Computed values

When Pd$_{2}$ZrSn(100) [Fm-3m] (top layer a half layer of Pd, then ZrSn) is calculated with r2SCAN, the specific surface energy is 1.65 J/m2.